## Ca2MnAs2 (calcium manganese arsenide) (Ibam, No. 72)
r2SCAN results
remark: without LO-TO splitting
highest Γ-point phonon frequency: 251 1/cm

## zirconium silicon telluride (P4/nmm, No. 129)
PBEsol with spin–orbit coupling results
a-axis resistivity at 300 K: 23 μΩ·cm
c-axis resistivity at 300 K: 93 μΩ·cm